Computed values

## nickeline (nickel monoarsenide) in P6_3/mmc, #194, neutral As-on-Ni antisite (As_Ni), nickel-rich, 32 atoms/cell
DFT (LDA) results
remark: doubtful: it includes the strain energy of another functional's geometry
ΔE_f: 2.30 eV